First-principles data

Compound; Case; Method; Average AIM (Bader) charge of In [e]
In-doped wurtzite GaN with In on 8.33% of cation sites; (0001) layer biaxially strained by +2%, one Ga₄₄In₄N₄₈ quasirandom cell, no configurational averaging; r2SCAN+rVV10; 1.57